Calculated properties

the SiCl(CH2CH3)2(CH3) + Zn(C2H5)2 → SiCl(CH2CH3)3 + Zn(C2H5)(CH3) ligand-exchange transition state in the gas phase (S = 0 pathway) was studied in ωB97X-D3(BJ), where its r(Si–C) for the bond being broken equals 2.24 Å, its MBO of the breaking Si–C bond equals 0.50, its r(Zn–C) for the bond being broken equals 2.49 Å, its MBO of the breaking Zn–C bond equals 0.14, its r_Si–C (forming bond) equals 1.99 Å and its Mayer bond order (MBO) of the Si–C bond being formed equals 0.89.
the transition state of the gas-phase reaction Hf(N(CH3)2)3Cp + SiH(NH2)3 → HfH(N(CH3)2)3 + Si(NH2)3(cyclo[CHCHCHCHCH]) (singlet path; second reactant: a molecular model of a hydride on nitride; surface modeled: silicon nitride) was studied in ωB97X-D3(BJ) (remark: another of the model's groups binds in the highest saddle, which may lie too low), where its r_Si–C (forming bond) equals 2.09 Å and its Mayer bond order (MBO) of the Si–C bond being formed equals 0.74.
the gas-phase protolytic ligand exchange SiF(CH3)2(N(CH3)2) + HF → SiF2(CH3)(N(CH3)2) + CH4 was studied in ωB97X-D3(BJ), where its bond length r(Si–C) (reactant 1, reacting bond) equals 1.86 Å, its Mayer bond order of the first reactant's reacting silicon–carbon bond equals 1.13, its Hirshfeld atomic charge on silicon in reactant 1 equals 0.46 e, its H–F interatomic distance for the bond undergoing reaction in the second reactant equals 0.93 Å and its BO_Mayer(H–F) of the reacting bond in reactant 2 equals 0.97.
the transition state of the gas-phase ligand exchange Ni(CH2CHCH2)Cp + SiF4 → NiCpF + SiF3CH2CHCH2 (step 1 of 2 on the singlet surface) was studied in ωB97X-D3(BJ) (remark: spin-contaminated), where its Si-C internuclear distance for the bond formed in going from reactants to products equals 2.10 Å and its Si-C Mayer bond order (bond formed by the reaction) equals 0.68.